Crystal & Space group & Case & Functional & Remark & Result \\
\hline
CoPd$_8$ & I4/mmm, No. 139 & neutral Pd vacancy (next to 1 Co and 11 Pd), 27-atom cell & r²SCAN+rVV10 & doubtful & total magnetization of the cell 13.47 μ_B \\
Ba$_3$InS$_4$Cl & I4/mcm, No. 140 & neutral In vacancy, 36-atom cell & DFT-PBEsol & - & total magnetization of the cell 1 μ_B; highest spin moment of any atom 0.403 μ_B \\
thallium(I) iodate & R3m, No. 160 & neutral I antisite on the Tl site, 45-atom cell & DFT-PBEsol & - & total magnetization of the cell 2 μ_B; highest spin moment of any atom 1.126 μ_B \\
Ta$_3$NbCo$_8$ & P3m1, No. 156 & Fe dopant on a Co site (site 3 of 4), 1 in 24 & DFT-PBEsol & doubtful & total magnetization of the cell 5.746 μ_B \\
rock-salt SnSe & Fm-3m & Ta substituting for Sn, 1 in 16 & MS1 & doubtful: the moment doesn't fit the electron count, so bands are partly filled on this k-mesh & total magnetization of the cell 1.457 μ_B; highest spin moment of any atom 1.048 μ_B \\
Tl3TeO3F3 & R3 & Cd substituting for Tl (next to 3 F and 3 O), 1 in 9 & TASK & - & total magnetization of the cell 1 μ_B; highest spin moment of any atom 0.251 μ_B \\
K7NbAs4 & Pmn21 & Sr substituting for K (3-fold site), 1 in 14 & DFT-PBEsol & - & total magnetization of the cell 1 μ_B; highest spin moment of any atom 0.170 μ_B \\
thortveitite-type indium disilicate & - & Hg dopant on an In site, 1 in 6 & GAM & - & total magnetization of the cell 0.999 μ_B; highest spin moment of any atom 0.141 μ_B \\
Al3B2P5 & R3m & neutral B interstitial, 30-atom cell & AM05 & doubtful & total magnetization of the cell 0.498 μ_B; highest spin moment of any atom 0.062 μ_B \\
VSe2H & - & neutral V vacancy in a sheet, 48-atom cell & DFT-PBEsol & - & total magnetization of the cell 1 μ_B; highest spin moment of any atom 0.073 μ_B \\
VCoPt14 & P4/mmm & neutral Pt vacancy (site 2 of 5), 32-atom cell & DFT-r2SCAN & doubtful & total magnetization of the cell 10.55 μ_B \\
tiemannite (mercury selenide) & - & Co dopant on a Hg site, 3.7% Co & DFT-PBEsol & doubtful: the moment doesn't fit the electron count, so bands are partly filled on this k-mesh & total magnetization of the cell 2.75 μ_B; highest spin moment of any atom 2.038 μ_B \\
Ba$_3$ZrFe$_2$O$_9$ & P-3m1, No. 164 & Ca dopant on a Ba site (site 2 of 2), 1 in 9 & WC & - & total magnetization of the cell 24 μ_B \\
fluorite-type americium dioxide & - & P dopant on an O site, 1 in 16 & M06-SX & - & total magnetization of the cell 39 μ_B; highest spin moment of any atom 5.367 μ_B \\
CsRbAg$_2$ZrTe$_4$ & P2, No. 3 & Bi dopant on a Te site (site 1 of 2), 1 in 16 & DFT-r2SCAN & - & total magnetization of the cell 1 μ_B; highest spin moment of any atom 0.311 μ_B \\
CdZnO$_2$ & I-42d, No. 122 & neutral Cd vacancy, 32-atom cell & DFT-PBEsol & doubtful: the moment doesn't fit the electron count, so bands are partly filled on this k-mesh & total magnetization of the cell 1.778 μ_B; highest spin moment of any atom 0.281 μ_B \\
MgLu$_2$TiO$_6$ & P2$_1$/c, No. 14 & neutral Li interstitial, 40-atom cell & r²SCAN+D3(BJ)-ATM & - & total magnetization of the cell 1 μ_B; highest spin moment of any atom 0.503 μ_B \\
GaAl$_6$PAs$_6$ & R3m, No. 160 & neutral As vacancy (site 2 of 6), 42-atom cell & DFT (LDA) & doubtful: the moment doesn't fit the electron count, so bands are partly filled on this k-mesh & total magnetization of the cell 0.644 μ_B; highest spin moment of any atom 0.053 μ_B \\
CsAlTe$_2$ & I4/mcm, No. 140 & Si dopant on an Al site, 1 in 8 & DFT-r2SCAN & - & total magnetization of the cell 0.999 μ_B; highest spin moment of any atom 0.154 μ_B \\
Ga$_3$NPAs & P3m1, No. 156 & Si dopant on an As site (site 1 of 2), 1 in 8 & DFT (LDA) & doubtful: the moment doesn't fit the electron count, so bands are partly filled on this k-mesh & total magnetization of the cell 0.713 μ_B; highest spin moment of any atom 0.203 μ_B \\
cubic gallium phosphide & - & Ta dopant on a Ga site, 1 in 16 & WC & - & total magnetization of the cell 2 μ_B; highest spin moment of any atom 0.706 μ_B \\
Al5P4Sb & I-4 & Sn substituting for P, 1 in 16 & DFT-r2SCAN & - & total magnetization of the cell 1 μ_B; highest spin moment of any atom 0.154 μ_B \\
wurtzite AlN & P63mc & Cr substituting for Al, 1 in 36 & HLE16 & - & total magnetization of the cell 3 μ_B; highest spin moment of any atom 3.275 μ_B \\
Cs$_3$H$_2$Br & P-3m1, No. 164 & neutral H self-interstitial, 24-atom cell & DFT-PBEsol & - & total magnetization of the cell 1 μ_B; highest spin moment of any atom 0.033 μ_B \\
Rb$_2$ZrCl$_4$Br$_2$ & I4/m, No. 87 & In dopant on a Zr site, 1 in 4 & DFT-PBEsol & doubtful: the moment doesn't fit the electron count, so bands are partly filled on this k-mesh & total magnetization of the cell 0.761 μ_B; highest spin moment of any atom 0.076 μ_B \\
4H-germanium & P6$_3$/mmc, No. 194 & vanadium on a lattice site (site 2 of 2), 1 in 32 & DFT-r2SCAN & doubtful: the moment doesn't fit the electron count, so bands are partly filled on this k-mesh & total magnetization of the cell 2.556 μ_B; highest spin moment of any atom 2.131 μ_B \\
FrMnF$_3$ & Pm-3m, No. 221 & Cu dopant on a Mn site, 1 in 6 & DFT-r2SCAN & - & total magnetization of the cell 4 μ_B; highest spin moment of any atom 4.463 μ_B \\
RbBeI$_3$ & C2/m, No. 12 & Te dopant on an I site (3-fold site), 1 in 18 & r²SCAN+D3(BJ)-ATM & - & total magnetization of the cell 1 μ_B; highest spin moment of any atom 0.373 μ_B \\
LiVF$_6$ & C2/m, No. 12 & neutral F vacancy (site 1 of 2), 32-atom cell & DFT-r2SCAN & - & total magnetization of the cell 1 μ_B; highest spin moment of any atom 0.599 μ_B \\
H$_2$MnAsO$_5$ & C2/c, No. 15 & neutral Mn vacancy, 36-atom cell & vdW-DF2 & not the ground state & total magnetization of the cell 9.004 μ_B; highest spin moment of any atom 2.603 μ_B \\
LiCa$_3$SbO$_6$ & R-3c, No. 167 & Na dopant on a Ca site, 1 in 12 & DFT-PBEsol & - & total magnetization of the cell 0.980 μ_B; highest spin moment of any atom 0.063 μ_B \\
Cs$_2$SiH$_6$ & Fm-3m, No. 225 & Ga dopant on a Si site, 1 in 8 & WC & - & total magnetization of the cell 1 μ_B; highest spin moment of any atom 0.149 μ_B \\